Computed values

Ga vacancy with added 3 H near the interface of pseudomorphic Al0.25Ga0.75N on GaN(0001), 4.2 Å into the Al0.25Ga0.75N from interface 1, the Ga face, (0001), of GaN against Al0.25Ga0.75N; r²SCAN (remark: one site in one model; not checked against measurements); total energy gain from adding 3 free H atoms, charge state 0 throughout 13.84 eV; energy released on binding 3 free H atoms, E_F at mid-gap of GaN 13.60 eV; binding energy relative to 3 atomic H (positive if bound), E_F = E_VBM + E_g of GaN 10.69 eV
a Si vacancy with added 3 H near the interface of HfO2/SiO2 on Si0.75Ge0.25(001) strained to Si, 3.1 Å into the Si0.75Ge0.25 from interface 1, the upper (001) face of Si0.75Ge0.25 against SiO2; HISS (remark: one site in one model; a nearby site is lower; a lower state of another sort isn't counted; not checked against measurements); total energy gain from adding 3 free H atoms, charge state -1 throughout 9.41 eV; energy released on binding 3 free H atoms, E_F at mid-gap of Si0.75Ge0.25 9.81 eV
Si vacancy with 3 added H near the amorphous SiO2/amorphous InGaZnO4 interface, 1.8 Å into the amorphous SiO2 from interface 1; HSE (remark: one site in one model; includes a wider rearrangement of the stack; not checked against measurements); total energy gain from adding 3 free H atoms, charge state +2 throughout 12.20 eV; total energy gain from adding 3 free H atoms, charge state +1 throughout 12.58 eV; total energy gain from adding 3 free H atoms, charge state 0 throughout 12.84 eV; total energy gain from adding 3 free H atoms, with the Fermi level at the top of the valence band of amorphous InGaZnO4 13.46 eV; −ΔE for the capture of 3 free H atoms, E_F at midgap of a-InGaZnO4 12.58 eV